With GGA-PBEsol, we obtain for Zr2NiZnGe2 (Immm) (-1.6% biaxial strain in the (010) plane) a DOS within ~0.2 eV of EF of 0.429 states/eV per atom, a total energy per atom referenced to zero strain of 7.482 meV/atom and a mean biaxial stress (tension positive) of -4.593 GPa.

With SCAN, we obtain for RuBi2FeO6 (C2/m) (remark: doubtful) a DOS within ~0.2 eV of EF of 0.393 states/eV per atom, a DOS spin polarization near EF of -20.07 % and a largest on-site spin moment of 3.909 μ_B.

With RPBE, we obtain for ordered Ta0.5Nb0.5C (P-6m2) a DOS within ~0.2 eV of EF of 0.837 states/eV per atom.

With LDA, we obtain for Ni2Al (P-3m1) a DOS within ~0.2 eV of EF of 0.558 states/eV per atom.

Calculations on In2GaS3 (Immm) (biaxially strained by +1.5% in the (001) plane) with RPBE yield a DOS within ~0.2 eV of EF of 0.307 states/eV per atom.

With WC, we obtain for an isolated sheet of TaTe2 (with the lattice vectors of PtTe2) a DOS within ~0.2 eV of EF of 0.808 states/eV per atom.

Calculations on Nb4CN3 (Pmm2) with GGA-PBEsol yield a DOS within ~0.2 eV of EF of 0.392 states/eV per atom.

With GGA-PBEsol, we obtain for MnFeB2 (P21/m) (+1% biaxial strain in the (001) plane, other dimensions held) a DOS within ~0.2 eV of EF of 0.516 states/eV per atom, a DOS spin polarization near EF of -55.93 %, a largest on-site spin moment of 1.695 μ_B, a total energy per atom referenced to zero strain of 3.481 meV/atom and a mean biaxial stress (tension positive) of 7.013 GPa.

With GGA-PBE, we obtain for NaAu2 (Fd-3m) (2.5 GPa) a DOS within ~0.2 eV of EF of 0.229 states/eV per atom.

Calculations on CoAuSb4 (C2/m) with rev-vdW-DF2 yield a DOS within ~0.2 eV of EF of 0.580 states/eV per atom.

With GGA-PBE, we obtain for B2 NiAl (Pm-3m) (biaxially strained by -3% in the (110) plane) a DOS within ~0.2 eV of EF of 0.410 states/eV per atom, an average electron speed at the Fermi level of 7.068 10⁵ m/s, a total energy per atom referenced to zero strain of 25.58 meV/atom and a mean biaxial stress (tension positive) of -11.86 GPa.

Calculations on WVAs2Cl2 (P-6m2) (2 GPa) with r2SCAN+rVV10 yield a DOS within ~0.2 eV of EF of 0.557 states/eV per atom.